crystal, case, theory, remark, "DFT reaction energy of passivation against Cl2 molecules, E_F at mid-gap in amorphous InGaZnO4 (negative values exothermic) [eV]", "passivation reaction energy using 2 HCl as the source and giving off H2 (negative for exothermic), with E_F at mid-gap of amorphous InGaZnO4 [eV]"
an O vacancy with added 2 Cl near the interface of amorphous Al2O3 on amorphous InGaZnO4, 0.6 Å into the amorphous Al2O3 from interface 1, HISS, one site in one model; a lower structure may be missing; not checked against measurements, 1.36, 3.40